formula, space group, case, method, remark, top optical phonon [cm⁻¹]
trigonal CsNaMg2Sb2, P-3m1, at the lattice parameters of CsNaCd2Sb2, SevenNet-l3i5 (machine-learned potential), without LO-TO splitting, 205